First-principles data

According to DFT-PBE, CsNdTe2 (R-3m) has a density ρ of 5.21 g/cm³ and a decomposition energy (negative if stable) of -76 meV per atom.
At the DFT-HSE06 level, monoclinic Bi₂Ti₄O₁₁ (#12) shows a theoretical bandgap energy of 3.5 eV. As measured, Bi2Ti4O11 (monoclinic, C2/c) has an optical gap of 3.24 eV (powder, UV-Vis diffuse reflectance).